Simulation summary

LAK on r2SCAN geometries gives an O atom (bonded to 1 In, 1 Ga and 2 Zn; 2.93 Å from the defect) at an O vacancy holding one H (charge +1; as H on metal; the missing O was bonded to 1 In and 2 Zn; nearest metals Zn at 1.8 Å, In at 2.0 Å, Zn at 3.0 Å, Zn at 3.1 Å and Ga at 3.1 Å) in amorphous phase of In-Ga-Zn-O with 1:1:4 cation stoichiometry (remark: such values missed their lab check; a learned potential made the glass; the sign means little, as η is near 1) a quadrupole coupling C_Q of ¹⁷O of -3.06 MHz.
LAK on r2SCAN geometries gives an O atom (bonded to 1 Ga and 2 Zn; 3.51 Å from the defect) at an O vacancy holding one H (charge +1; as H on metal; the missing O was bonded to 1 Ga and 2 Zn; nearest metals Ga at 1.8 Å, Zn at 2.1 Å, Zn at 2.8 Å, In at 3.1 Å and Ga at 3.7 Å) in low-density amorphous InGaZnO4 (4.75 g/cm³) (remark: such values missed their lab check; a learned potential made the glass) a quadrupole coupling C_Q of ¹⁷O of 4.23 MHz.
r2SCAN predicts that an O atom (bonded to 1 In, 2 Ga and 1 Zn at 1.89 to 2.45 Å) in amorphous In-Ga-Zn oxide (In:Ga:Zn = 4:2:3) (defect-free, quenched sample 2) (remark: such values missed their lab check; a learned potential made the glass; the sign means little, as η is near 1) has a quadrupole coupling C_Q of ¹⁷O of -1.79 MHz and a field-gradient asymmetry η of 0.97.
HSE06 on r2SCAN geometries gives an O atom (bonded to 3 Zn; 3.21 Å from the defect) at an O vacancy holding two H (charge 0; as two H on metals; the missing O was bonded to 1 Ga and 3 Zn; nearest metals Zn at 1.6 Å, Ga at 1.9 Å, Zn at 1.9 Å, Zn at 3.0 Å and Zn at 3.2 Å) in amorphous Ga-Zn-O with Ga:Zn = 1:2 (remark: such values missed their lab check; a learned potential made the glass) a quadrupole coupling C_Q of ¹⁷O of 2.31 MHz.
r2SCAN with semicore states predicts that an O atom (bonded to 3 In and 1 Zn at 1.99 to 2.27 Å) in amorphous In-Zn-O with In:Zn = 1:1 (pristine, quenched model 2) (remark: such values missed their lab check; a learned potential made the glass) has a quadrupole coupling C_Q of ¹⁷O of -0.98 MHz.
LAK on r2SCAN geometries predicts that an O atom (bonded to 1 Ga and 3 Zn; 3.46 Å from the defect) at interstitial H (charge -1; as a hydroxyl; nearest metals In at 2.5 Å, In at 2.6 Å, Zn at 2.6 Å, Zn at 2.8 Å and In at 2.9 Å) in amorphous In-Ga-Zn oxide (In:Ga:Zn = 1:1:2) (remark: such values missed their lab check; a learned potential made the glass; metals trap two of the electrons, and in HSE06 such forms are almost never as stable as charge +1) has a quadrupole coupling C_Q of ¹⁷O of -2.17 MHz.
LAK on r2SCAN geometries predicts that an O atom (bonded to 3 In at 2.10 to 2.16 Å) in am-In2O3 (pristine, quenched model 3) (remark: such values missed their lab check; a learned potential made the glass) has a quadrupole coupling C_Q of ¹⁷O of 3.71 MHz.
r2SCAN gives an O atom (neighbours Ga at 1.84 Å (which has 4 O), In at 2.08 Å (6 O), In at 2.10 Å (5 O); 2.47 Å from the defect) at an O vacancy (charge 0; the missing O was bonded to 3 In and 1 Ga; nearest metals Ga at 1.7 Å, In at 2.0 Å, In at 2.5 Å, In at 2.7 Å and In at 3.2 Å) in amorphous In-Ga oxide (In:Ga = 1:1) (remark: such values missed their lab check; a learned potential made the glass; it may ionize in a larger cell) a quadrupole coupling C_Q of ¹⁷O of 5.32 MHz and a field-gradient asymmetry η of 0.24.